Calculated properties

## InGaZnO4 (amorphous), Zn atom (bonded to 3 O; to 4 O without the defect; 1.96 Å from the defect) at an O vacancy (charge 0; the missing O was bonded to 1 In and 3 Zn; nearest metals In at 1.5 Å, Zn at 2.0 Å, Zn at 2.1 Å, Zn at 2.2 Å and Ga at 3.9 Å)
r2SCAN results
remark: not checked against measurements; a learned potential made the glass; with the core hole its sign may differ
initial-state Zn 1s binding-energy shift (relative to its element's mean in the defect-free film): 0.98 eV
initial-state Zn 1s binding-energy shift (relative to the same atom without the defect): 0.90 eV